r²SCAN+SOC predicts that lithium manganate(V) [Pmn2_1] has a magnetic anisotropy constant K of 0.0063 MJ/m³ and a magnetocrystalline anisotropy (MCA) of 0.0033 meV per magnetic atom.
r²SCAN+SOC gives LaNi3Pt2 [Cmmm] a magnetic anisotropy constant K of 1.23 MJ/m³, a magnetocrystalline anisotropy (MCA) of 0.24 meV per magnetic atom, a μ₀H_a of 15 T, a magnetic hardness parameter √(K/(μ₀M_s²)) of 5.96 and a theoretical limit of the magnetic energy product (BH)_max of 9 kJ/m³.
r²SCAN+SOC gives Mn3Nb6O11 [P-3m1] a magnetic anisotropy constant K of -0.024 MJ/m³ and a magnetocrystalline anisotropy (MCA) of -0.012 meV per magnetic atom.
r²SCAN+SOC predicts that Ca2FeO3Cl [P4/nmm] has a magnetic anisotropy constant K of -0.23 MJ/m³ and a magnetocrystalline anisotropy (MCA) of -0.15 meV per magnetic atom.
In the lab, Fe2P (P-62m) shows a magnetic anisotropy constant of 2.3 MJ/m³ (hexagonal, 4.2 K). r²SCAN+SOC gives barringerite (diiron phosphide) a magnetic anisotropy constant K of 1.26 MJ/m³, a magnetocrystalline anisotropy (MCA) of 0.13 meV per magnetic atom, a μ₀H_a of 2.8 T, a magnetic hardness parameter √(K/(μ₀M_s²)) of 1.13 and a theoretical limit of the magnetic energy product (BH)_max of 247 kJ/m³.
r²SCAN+SOC predicts that the Fe-Co-Ni compound Fe2CoNi8 [C2/m] has a magnetic anisotropy constant K of 0.18 MJ/m³, a magnetocrystalline anisotropy (MCA) of 0.012 meV per magnetic atom, a μ₀H_a of 0.35 T, a magnetic hardness parameter √(K/(μ₀M_s²)) of 0.36 and a theoretical limit of the magnetic energy product (BH)_max of 264 kJ/m³.
r²SCAN+SOC gives the Ni-Rh-Cu compound Ni7Rh2Cu [P-1] a magnetic anisotropy constant K of 0.27 MJ/m³, a magnetocrystalline anisotropy (MCA) of 0.021 meV per magnetic atom, a μ₀H_a of 0.95 T, a magnetic hardness parameter √(K/(μ₀M_s²)) of 0.82 and a theoretical limit of the magnetic energy product (BH)_max of 100 kJ/m³.
r²SCAN+SOC predicts that Mn3CrTe4 (manganese chromium telluride) [P-3m1] has a magnetic anisotropy constant K of -1.01 MJ/m³ and a magnetocrystalline anisotropy (MCA) of -0.30 meV per magnetic atom.
r²SCAN+SOC gives the Mn-Al compound MnAl2 [P4/mmm] a magnetic anisotropy constant K of -0.13 MJ/m³ and a magnetocrystalline anisotropy (MCA) of -0.040 meV per magnetic atom.
r²SCAN+SOC predicts that Mn4NiAl5 [P4/mmm] has a magnetic anisotropy constant K of 0.085 MJ/m³ and a magnetocrystalline anisotropy (MCA) of 0.018 meV per magnetic atom.
r²SCAN+SOC predicts that Ca2AgFeO3Se [P4/nmm] has a magnetic anisotropy constant K of -0.21 MJ/m³ and a magnetocrystalline anisotropy (MCA) of -0.16 meV per magnetic atom.
r²SCAN+SOC gives the Sc-Mg-Co compound ScMg2Co [P4mm] a magnetic anisotropy constant K of -0.13 MJ/m³ and a magnetocrystalline anisotropy (MCA) of -0.061 meV per magnetic atom.